cubic In2O3, aluminum at the indium position paired with molybdenum at the indium position, charge +2, spin 1/2, on the In site with 6 O at a mean 2.18 Å and the In site with 6 O at a mean 2.19 Å, about C1 symmetry, nucleus: Mo with 6 O at 1.81 to 2.24 Å, part of the defect and with the most spin | PBEsol on HSE06 geometries (remark: not checked against measurements) | quadrupole coupling constant e²qQ/h of ⁹⁵Mo -2.28 MHz